Calculated properties

We ran PBEsol on HSE06 geometries on the Zn(Al)-C(Al) complex in sapphire (Al2O3) (charge state +3, total spin 3/2, approximate point group C3) (remark: a state with opposed spins is lower; the ground state is unsure) and found that its total aluminum spin population is -0.01 electrons, its total carbon spin population is 0.00 electrons, its total oxygen spin population is 3.01 electrons and its total zinc spin population is 0.00 electrons.
We ran RPBE on rescaled r2SCAN geometries on an unsupported (0001) film with a thickness of 0.65 nm, made of Os (P6_3/mmc, No. 194) (3 atomic planes, ordered array of 7.7 O adatoms per nm² on the upper surface, at 300 K, current flow in the [11-20] direction) (remark: not checked against measurements) and found that its width-normalized ballistic conductance is 7.72 G₀/nm, its specific ballistic conductance G_b/A is 0.916 ×10¹⁵ S/m², its ratio of ballistic conductance per cross-sectional area to that of the bulk is 0.783, its ratio of electrical conductivity to that of the bulk for a common constant relaxation time is 0.451 and its fraction of the adsorbate-free film's ballistic conductance along the same lattice direction is 0.623.
When Ti(i) in Ge (at the measured lattice, charge +2, spin 1, about C3v symmetry, nucleus: Ti with 10 Ge at 2.57 to 2.93 Å, part of the defect and with the most spin) is calculated with DD-PBE0 on HSE06 geometries (remark: transition-metal guests' couplings missed their lab check; much of the isotropic part may be the PAW potential's error; the orbital term is left out, and may be large), the A_iso(⁴⁷Ti) is 15.9 MHz.
We ran HSE06 on O vacancy with added N near the amorphous Al2O3/amorphous InGaZnO4 interface (in the amorphous InGaZnO4, 2.4 Å away from interface 1) (remark: one site in one model; the defect moves or rebonds away from this site; this method missed its lab check) and found that its isotropic HFCC (14N) of the atom with the largest spin population, charge state +4 is 43.4 MHz.
When the gas-phase reaction MoH2Cp2 + cyclo[NHSiH2NHSiH2] → MoH(NHSiH2NHSiH3)Cp2 (second reactant: a molecular model of a silazane ring of two Si; surface modeled: silicon nitride) is calculated with ωB97M-V//ωB97X-D3(BJ) (remark: not checked against measurements; a structure keeps a stray imaginary mode), the Δ_rH(298 K) is 0.6 kJ/mol, the ΔG of reaction at 100 °C and 1 bar is 58.5 kJ/mol, the ΔG of reaction at 200 °C and 1 bar is 75.0 kJ/mol, the ΔG of reaction at 300 °C and 1 bar is 91.6 kJ/mol and the ΔG of reaction at 400 °C and 1 bar is 108.1 kJ/mol.
When the C(i)-Sb(Si) complex in Si (total spin moment of 1 μB in the 0 charge state and 0 μB in the -1 charge state) is calculated with HISS (remark: such values missed their lab check), the reorganisation energy λ for q = 0, starting at the q = -1 equilibrium geometry is 0.26 eV, the S_HR in charge state 0, from the geometry of charge state -1 is 20, the effective phonon energy at charge 0, 0/-1 configuration coordinate is 13 meV, the reorganisation energy λ for q = -1, starting at the q = 0 equilibrium geometry is 0.20 eV, the S_HR in charge state -1, from the geometry of charge state 0 is 14 and the effective phonon energy at charge -1, 0/-1 configuration coordinate is 15 meV.
We ran harmonic transition-state theory on optB88-vdW//rev-vdW-DF2 on CCHCHO(a) → CHCHC(a) + O(a) on the Pt(111) facet (remark: the same calculation in rev-vdW-DF2 missed its lab check on barriers) and found that its log10 of the rate constant of the forward reaction in s⁻¹ at 200 °C is -8.6, its log10 of the rate constant of the forward reaction in s⁻¹ at 300 °C is -4.8, its log10 of the rate constant of the forward reaction in s⁻¹ at 400 °C is -2.2 and its common logarithm of the rate constant of the back reaction in s⁻¹ per site, at 300 °C and unit coverages is 3.4.
We ran LC-ωPBE-D3(BJ)/SMD//B3LYP-D4 on the aqueous cleavage of the Sn-O bond of Sn(CH3)2(OH)-OSn(OH)2CH3 (a cluster model of a tin-oxo resist) by H2O2 (keeping its O-O bond) (3 additional explicit water molecules, 1 M etchant, pathway in which the metal first binds the incoming group) (remark: this method missed its lab check; the change with temperature is unreliable; rough, as its top isn't a saddle; the metal has fewer neighbors than in many solids, so may react far more easily than its film; the metal may hold too few waters; ωB97M-V's barriers on metals are below measured ones; forms with a further bridge, which can be much lower, were left out) and found that its log10 of the Eyring rate constant per bond (s⁻¹) at 80 °C and 1 M etchant is 8.6.
We ran r2SCAN+rVV10 + harmonic transition-state theory on rescaled r2SCAN geometries and vibrations on nitrogen hopping between interstitial positions in VSi2 (P6_222, No. 180) (fastest direction, in the (001) plane, at 1 bar N2, assuming a dilute solution and no compound formation) (remark: not checked against measurements) and found that its base-10 logarithm of the permeability in atoms per meter per second at 100 °C is -15.6, its base-10 logarithm of the permeability in atoms per meter per second at 400 °C is -0.9 and its base-10 logarithm of the permeability in atoms per meter per second at 800 °C is 6.1.
We ran RPBE-D3//r2SCAN+rVV10 on BF3 adsorbed on monolayer WS2 (freestanding) (associative (non-dissociative) adsorption at 0.72 nm⁻²) (remark: not checked against measurements) and found that its ΔE_ads (negative means binding) is -0.20 eV.
We ran r2SCAN on a Zn atom (bonded to 4 O and 1 H; to 4 O without the defect; 2.06 Å from the defect) at interstitial H (charge -1; as H on metal; nearest metals Zn at 1.9 Å, In at 2.0 Å, Zn at 2.1 Å, Zn at 2.8 Å and In at 3.3 Å) in amorphous indium zinc oxide with an atomic In:Zn ratio of 2:1 (remark: not checked against measurements; a learned potential made the glass; usually not the lowest form at this charge; without the cell's charged background, about 0.2 eV higher per unit of positive charge; with the core hole its sign may differ) and found that its Zn 1s binding energy shift in the initial-state approximation, relative to the Zn mean in the pristine film is -0.15 eV and its Zn 1s binding energy shift in the initial-state approximation, relative to the same atom without the defect is -0.23 eV.
We ran ωB97M-V/SMD//B3LYP-D4 on Al–N bond cleavage in Al(OH)F(H2O)-NHAl(OH)2(H2O) (a cluster model of AlN) by HCl in aqueous solution (3 extra explicit H2O, [preassociated etchant] = 1 M, via initial coordination of the entering group to the metal) (remark: this method missed its lab check; the metal has fewer neighbors than in many solids, so may react far more easily than its film; the metal may hold too few waters; ωB97M-V's barriers on metals are below measured ones; forms with a further bridge, which can be much lower, were left out) and found that its gas-phase electronic contribution to the activation free energy at 25 °C is 106.1 kJ/mol, its continuum solvation contribution to the Gibbs energy of activation at 25 °C is -10.3 kJ/mol, its ΔZPVE term in ΔG‡ (25 °C) is -9.1 kJ/mol, its thermal enthalpy correction to ΔG‡ (excluding ZPE) at 25 °C is -0.6 kJ/mol and its entropic contribution (−TΔS‡) to the Gibbs free energy of activation at 25 °C is 1.5 kJ/mol.